When the (100) surface of LaZnPO (P4/nmm) (12.0 Å film) is calculated with PBEsol, the valence band maximum below the vacuum level is 3.89 eV.

We ran LDA on MoN4Nb2Zr (P3m1) and found that its calculated band-gap energy is 0.00 eV.